{"compound": "tetragonal Al3Zr", "space_group": "I4/mmm", "system": "free-standing (001) slab, 3.66 nm thick,, D0₂₃, 25 layers, double-sided Al termination with the cleavage plane 2.14 Å above the next Al/Zr layer, 300 K, conduction along [010]", "method": "PBEsol on rescaled r²SCAN geometries", "remark": "not checked against measurements", "Sharvin conductance per unit width [G₀/nm]": 21.3, "ballistic conductance normalised to cross-sectional area [×10¹⁵ S/m²]": 0.453, "specific ballistic conductance (G/A) divided by its bulk value": 1.02, "conductivity relative to bulk at the same constant relaxation time": 0.950}
{"compound": "thermal atomic layer deposition of ruthenium on Ru(10-15) from Ru(chd)(CO)3, O2 and H2 dosed in that order", "system": "doses: 10 Pa for 2 s then 100 Pa for 10 s then 100 Pa for 10 s, with 5 s purges, chd: 1,3-cyclohexadiene", "method": "a mean-field microkinetic model on rev-vdW-DF2 (worse than guessing on published processes)", "remark": "this model missed its lab check; every site acts as a step edge in the model; the precursor already loosens a ligand as it lands; the model has no sink for the precursor's carbon, so any that stays limits growth; saturation is unsure, as dense layers rebuild the surface; rests on which adsorbates are assumed to crowd each other; the precursor may go on decomposing, so the real window may end far lower; the film may be impure; by-products leave only because the model's crowding weakens their binding", "ALD window lower temperature limit, 50–400 °C scan [°C]": 150}
{"compound": "hydroxylated m-ZrO2(001) slab with 7.5 bridge-bonded OH per nm² of surface", "system": "surface O atom (bonded to 2 Zr, and to Al of the adsorbate; 0.2 Å below the adsorbate-free surface's top heavy atom) beside the adsorbed product of the step O-H* + AlCl3 → O-AlCl2* + HCl, 0.93 nm⁻² coverage", "method": "r²SCAN+rVV10", "remark": "the product may have lower forms", "minimum O–Zr bond length [Å]": 2.05, "distance from O to its farthest bonded Zr neighbor [Å]": 2.16, "distance from surface O to the bonded Al atom of the adsorbate [Å]": 1.82}
{"compound": "GeSe2 in the amorphous state", "system": "reaction Ge-Se + H2O → Ge-OH + H-Se of one molecule with one Ge-Se bond, activated complex for one scissile bond (2.34 Å, chosen for a low TS), attacked Ge center bound to 4 Se, leaving-group Se to 2 Ge at 103° to the scissile bond", "method": "r²SCAN+rVV10", "remark": "a learned potential made the glass; the highest of 2 saddles", "d(Ge–Se) between the attacked and leaving atoms [Å]": 3.03, "Ge···O separation of the attacked centre and the guest molecule's O [Å]": 1.92, "internuclear distance r from the transferred H to the O of the attacking molecule [Å]": 1.02, "interatomic distance between the departing Se and the migrating H [Å]": 2.15}
{"compound": "Ga2O3 in the amorphous state", "system": "Ga atom (bonded to 5 O at 1.87 to 2.09 Å) (the lower in coupling of 2 such), melt-quench model no. 6, without defects", "method": "LAK on r²SCAN geometries", "remark": "such values missed their lab check; a learned potential made the glass", "⁷¹Ga quadrupole coupling constant (C_Q) [MHz]": -27.2}
{"compound": "cubic Ag", "space_group": "Fm-3m", "system": "Al replacing Ag at the coherent twin interface with (111) twin plane", "method": "r²SCAN (VASP)", "V_rel (far from the fault) [Å^3]": -7.8}
{"compound": "additional Cl atom in a-Al60Ti40", "system": "averaged over the simulated samples", "method": "r²SCAN on a learned potential's geometries", "remark": "the chain of hops may not join up in DFT; a learned potential made the glass", "mean jump distance along the easiest infinite diffusion path [Å]": 1.3}
{"compound": "TiC", "space_group": "Fm-3m", "system": "Ta migration by the interstitial mechanism", "method": "RPBE on r²SCAN geometries", "remark": "not checked against measurements; a lower path may be missing", "migration barrier in all three dimensions [eV]": 3.27, "highest saddle-point energy along the Ta diffusion path relative to bulk Ta [eV]": 10.56, "direct interstitial hopping barrier (no intermediate substitutional configuration) [eV]": 0.63}
{"compound": "non-crystalline In-Zn oxide of metal composition In:Zn = 2:1", "system": "In atom (bonded to 5 O; 3.16 Å from the defect) at an O vacancy (charge 0; the missing O was bonded to 3 In; nearest metals In at 1.7 Å, In at 2.3 Å, In at 2.5 Å, In at 3.0 Å and In at 3.2 Å)", "method": "r²SCAN", "remark": "such values missed their lab check, which had only other elements; a learned potential made the glass; the structure isn't a minimum in HSE06", "¹¹⁵In quadrupolar coupling constant C_Q [MHz]": 333, "EFG asymmetry parameter η": 0.20}
{"compound": "unpassivated θ-TaN(0001), Ta-terminated", "system": "ordered monolayer of the amine C12H27N (R-NH2 → RNH2*, R = dodecyl), areal density 5.38 nm⁻², 2-molecule supercell", "method": "optB88-vdW on rev-vdW-DF2 geometries", "remark": "not checked against measurements; noisy by about 0.05 eV", "Φ_bare [eV]": 5.26}
{"compound": "V_Si near the interface of a pseudomorphic Ge film on Si(001)", "system": "0.7 Å into the Si from interface 1, at a site bonded to 2 Ge + 2 Si, Fermi level at the VBM of Ge, against Si", "method": "HSE06", "remark": "one site in one model; a nearby site is lower; a lower state of another sort isn't counted; not checked against measurements", "formation energy of the defect with charge q = 0 [eV]": 3.34, "formation energy of the defect with charge q = -1 [eV]": 3.19, "formation energy of the defect with charge q = -2 [eV]": 3.36}
{"compound": "otherwise H-covered Si(110)", "system": "band of the Ge-Si stretch of SiH3 bonded to Ge (one mode per cell) at the reacting site after the step Si2H6(g) → SiH3* + SiH3* (at two bonded surface atoms (bare Si and bare Ge)), 1.3 nm² cell", "method": "PBEsol", "remark": "the product may have lower forms; less sure, as it couples to atoms that were held", "harmonic frequency [cm-1]": 331}